With HISS, we obtain for the point defect Sn_Si in β-zirconium monosilicide (1 in 12) a density of electronic states g(E) within roughly 0.4 eV on either side of the Fermi level of 0.262 states/eV per atom.